Simulation summary

According to GGA-PBEsol, the band of the umbrella of CH3 bonded to Ru and Si (2 modes per cell) at the reacting site before the step SiMe3* → SiMe2* + Me* (earlier: SiMe3(NMe2) dissociates at its bond to NMe2) on clean (0001) surface of ruthenium (1.0 nm² cell) (remark: such values missed their lab check in r2SCAN+rVV10) has a mean harmonic wavenumber weighted by IR intensity of 1265 cm-1. At the LC-ωPBE level, a •C≡Si_3 centre near the polar-face 4H-SiC/SiO2 interface (0.8 Å into the 4H-SiC from interface 2, the C face, (000-1), of 4H-SiC against SiO2, total charge 0, reaction: C• + H2S → C-SH + H) (remark: one path at one site in one model; the bonds that change differ from those named; the end is hardly a minimum; not checked against measurements) shows a reverse barrier of 0.09 eV and an EFS − EIS of 2.18 eV. According to HSE06 on r2SCAN geometries, a Ga atom (bonded to 4 O; 2.50 Å from the defect) at interstitial H (charge -1; as a hydroxyl; nearest metals Ga at 2.5 Å, Ga at 2.6 Å, In at 2.7 Å, In at 3.2 Å and Ga at 3.2 Å) in a-InGaO (In:Ga = 1:2) (remark: such values missed their lab check; a learned potential made the glass; metals trap two of the electrons, and in HSE06 such forms are almost never as stable as charge +1) has a gallium-71 quadrupolar coupling C_Q of -19.1 MHz. According to r2SCAN on HSE06 geometries, a vacancy–Ca defect pair (VO–CaGa) in beta-Ga2O3 in C2/m (charge 0, spin 1/2, on the O site with 3 Ga at a mean 1.91 Å and the Ga site with 6 O at a mean 2.00 Å, about C1 symmetry, nucleus: Ga with 3 O at 1.83 to 1.86 Å, with the most spin) (remark: this charge is never the stable one; the isotropic part lacks core polarization; in a test radical the isotropic part was over 25% off the all-electron value) has a gallium-69 contact hyperfine constant of 2257 MHz and a Ga-69 dipolar hyperfine constant A_dip (A∥ = A_iso + 2A_dip) of 80.1 MHz.